[r2SCAN] VRh5Pt6 (Immm): average volume of vanadium atoms by Bader partitioning = 8.8 Å3, average volume of rhodium atoms by Bader partitioning = 13.7 Å3, average volume of platinum atoms by Bader partitioning = 15.9 Å3
[r2SCAN+rVV10] C4H16Br6N2Sn (Pnnm): average volume of nitrogen atoms by Bader partitioning = 10.4 Å3, average volume of hydrogen atoms by Bader partitioning = 5.7 Å3, average volume of tin atoms by Bader partitioning = 14.4 Å3, average volume of carbon atoms by Bader partitioning = 9.9 Å3, average volume of bromine atoms by Bader partitioning = 39.0 Å3
[r2SCAN] ScCoZn3 (P-1, no. 2): average volume of scandium atoms by Bader partitioning = 11.4 Å3, average volume of cobalt atoms by Bader partitioning = 15.8 Å3, average volume of zinc atoms by Bader partitioning = 15.9 Å3
[r2SCAN] Sc2Hf2BiSb (I4mm, no. 107): average volume of scandium atoms by Bader partitioning = 13.2 Å3, average volume of hafnium atoms by Bader partitioning = 20.1 Å3, average volume of bismuth atoms by Bader partitioning = 37.0 Å3, average volume of antimony atoms by Bader partitioning = 35.8 Å3
[r2SCAN] RbTlMgF6 (Imma): average volume of rubidium atoms by Bader partitioning = 29.4 Å3, average volume of thallium atoms by Bader partitioning = 15.2 Å3, average volume of magnesium atoms by Bader partitioning = 4.3 Å3, average volume of fluorine atoms by Bader partitioning = 16.2 Å3
[r2SCAN] ScRu5Al4 (P4/mmm, no. 123): average volume of scandium atoms by Bader partitioning = 9.5 Å3, average volume of ruthenium atoms by Bader partitioning = 21.6 Å3, average volume of aluminum atoms by Bader partitioning = 5.3 Å3
[r2SCAN] Ti2NiZn (P4/mmm, no. 123): average volume of titanium atoms by Bader partitioning = 11.1 Å3, average volume of nickel atoms by Bader partitioning = 17.3 Å3, average volume of zinc atoms by Bader partitioning = 18.2 Å3
[r2SCAN] Ta3SiC (Cmcm, no. 63): average volume of tantalum atoms by Bader partitioning = 14.0 Å3, average volume of silicon atoms by Bader partitioning = 17.5 Å3, average volume of carbon atoms by Bader partitioning = 11.2 Å3
[r2SCAN] HoAgSe2 (I41md, no. 109): average volume of silver atoms by Bader partitioning = 21.1 Å3, average volume of holmium atoms by Bader partitioning = 15.8 Å3, average volume of selenium atoms by Bader partitioning = 30.3 Å3
[r2SCAN+rVV10] KGaBr3 (P21/m, no. 11): average volume of potassium atoms by Bader partitioning = 22.2 Å3, average volume of gallium atoms by Bader partitioning = 16.7 Å3, average volume of bromine atoms by Bader partitioning = 42.7 Å3
[r2SCAN] Mg2Co3Si (P63/mmc, no. 194): average volume of magnesium atoms by Bader partitioning = 5.5 Å3, average volume of cobalt atoms by Bader partitioning = 16.8 Å3, average volume of silicon atoms by Bader partitioning = 18.2 Å3
[r2SCAN] WRu3 (Pmmn, no. 59): average volume of tungsten atoms by Bader partitioning = 13.3 Å3, average volume of ruthenium atoms by Bader partitioning = 14.3 Å3
[r2SCAN] TaMnRuSi (F-43m, no. 216): average volume of tantalum atoms by Bader partitioning = 12.3 Å3, average volume of manganese atoms by Bader partitioning = 11.4 Å3, average volume of ruthenium atoms by Bader partitioning = 16.5 Å3, average volume of silicon atoms by Bader partitioning = 12.8 Å3
[r2SCAN] Hf4Pd (I4/mmm, no. 139): average volume of hafnium atoms by Bader partitioning = 19.8 Å3, average volume of palladium atoms by Bader partitioning = 22.2 Å3
[r2SCAN] Zr8Si (I4/mmm, no. 139): average volume of zirconium atoms by Bader partitioning = 21.2 Å3, average volume of silicon atoms by Bader partitioning = 25.8 Å3
[r2SCAN] Sc3Ir (Cmcm): average volume of scandium atoms by Bader partitioning = 15.4 Å3, average volume of iridium atoms by Bader partitioning = 36.9 Å3
[r2SCAN] Co9Ge4B2 (I-42m, no. 121): average volume of cobalt atoms by Bader partitioning = 10.4 Å3, average volume of germanium atoms by Bader partitioning = 13.2 Å3, average volume of boron atoms by Bader partitioning = 7.0 Å3
[r2SCAN] Pd5AgAs2 (Immm, no. 71): average volume of palladium atoms by Bader partitioning = 16.7 Å3, average volume of silver atoms by Bader partitioning = 18.1 Å3, average volume of arsenic atoms by Bader partitioning = 15.4 Å3
[r2SCAN+rVV10] C11H8AgN5O3 (P-1, no. 2): average volume of silver atoms by Bader partitioning = 20.7 Å3, average volume of carbon atoms by Bader partitioning = 10.0 Å3, average volume of oxygen atoms by Bader partitioning = 15.7 Å3, average volume of nitrogen atoms by Bader partitioning = 10.3 Å3, average volume of hydrogen atoms by Bader partitioning = 5.9 Å3
[r2SCAN+rVV10] Sr2HgSb2 (Cmc21, no. 36): average volume of strontium atoms by Bader partitioning = 21.3 Å3, average volume of mercury atoms by Bader partitioning = 29.7 Å3, average volume of antimony atoms by Bader partitioning = 46.6 Å3
[r2SCAN] LiNb3O8 (Cmcm, no. 63): average volume of lithium atoms by Bader partitioning = 3.6 Å3, average volume of niobium atoms by Bader partitioning = 9.7 Å3, average volume of oxygen atoms by Bader partitioning = 16.3 Å3
[r2SCAN+rVV10] Y6Sb3PSe2 (C2/m, no. 12): average volume of yttrium atoms by Bader partitioning = 16.3 Å3, average volume of antimony atoms by Bader partitioning = 39.9 Å3, average volume of phosphorus atoms by Bader partitioning = 32.9 Å3, average volume of selenium atoms by Bader partitioning = 33.1 Å3
[r2SCAN] Ag14AuTe (Amm2, no. 38): average volume of silver atoms by Bader partitioning = 17.5 Å3, average volume of gold atoms by Bader partitioning = 20.5 Å3, average volume of tellurium atoms by Bader partitioning = 22.5 Å3
[r2SCAN] Sr4RhTaO8 (Cmmm): average volume of strontium atoms by Bader partitioning = 16.6 Å3, average volume of rhodium atoms by Bader partitioning = 11.1 Å3, average volume of tantalum atoms by Bader partitioning = 8.7 Å3, average volume of oxygen atoms by Bader partitioning = 13.9 Å3